When an In atom (with a share of the trapped electrons; neighbours O at 2.13, 2.19, 2.20 and 2.31 Å; nearest metal Zn at 2.52 Å; 3.7 Å from the defect) at an O vacancy holding one H (charge -1; as H on metal; the missing O was bonded to 1 In, 2 Ga and 1 Zn; nearest metals Ga at 1.8 Å, In at 2.5 Å, Ga at 2.5 Å, Zn at 2.7 Å and Zn at 2.9 Å) in amorphous InGaZnO4 of low density (5.53 g/cm³) is calculated with r²SCAN ΔSCF (remark: not checked against measurements; a learned potential made the glass; it may ionize in a larger cell; metals trap two of the electrons, and in HSE06 such forms are almost never as stable as charge +1; includes a lasting rearrangement of the glass; without the cell's charged background, about 0.2 eV higher per unit of positive charge), the In 3d binding energy relative to the average for indium in the defect-free film is -1.20 eV.